Crystal & Space group & Functional & Result \\
\hline
Nb$_{3}$O$_{10}$Sr$_{4}$ & I4/mmm, #139 & r2SCAN+rVV10 & ρ 5.65 g cm⁻³; energy relative to competing phases 8 meV per atom; crystal binding energy relative to isolated atoms 6.47 eV/atom; density of states at the Fermi level 0.24 per eV per atom \\
Mg$_{26}$Se$_{27}$Sn & Fm$\bar{3}$m, #225 & r2SCANh & calculated fundamental gap including spin–orbit effects 2.45 eV; ρ 4.28 g cm⁻³; energy relative to competing phases 24 meV per atom \\